| compound | case | theory | remark | result |
|---|---|---|---|---|
| methylated amorphous SiO2 with 2.8 × 10¹⁴ Si-CH3/cm² and 1.4 × 10¹⁴ OH/cm² (SiOCH model) | reaction OH* + CF3C2H4SH → C3H4F3S* + H2O, simulation cell cross-section 1.45 nm² | r2SCAN+rVV10 | this method missed its lab check on barriers; one patch of a glass that a learned potential made; the slab may have a lower form | surface reaction barrier starting from the adsorbed state 1.67 eV; transition-state level, with the zero of energy at the separated reactants 0.93 eV |
| Si(100)-(2×1), with one H on each dimer atom | etch step (*O)2(*SiH)SiF + HF(g) → (*O)2SiF2 + *SiH2 (HF breaking the Si-Si dimer bond; O inserted in two of its back bonds), 1.18 nm² cell | ωB97M-V//r2SCAN+rVV10 with a CCSD(T) cluster correction | r2SCAN+rVV10 missed its lab check on barriers | E(TS) − E(adsorbed state) 1.90 eV; relative energy of the transition state, with the separated reactants as zero 1.65 eV; Ea,rev 3.67 eV |